DFT results

BaPt5 (P6/mmm) (-0.75% biaxial strain in the (0001) plane) was studied in r²SCAN, where its volume equals 19.2 Å³ per atom.